First-principles data

4H-SiC(0001) with bilayer-height steps and H termination away from the reaction site, reaction GeH4(g) → GeH3* + H* (dissociative adsorption; GeH3 goes to the C atom and H to the Si atom) at an atom of a step's edge and a top atom bonded to it (bare C and bare Si), 2.62 nm² cell by r2SCAN+rVV10 → length of the newly formed Ge-C bond in the product 2.02 Å, length of the newly formed H-Si bond in the product 1.49 Å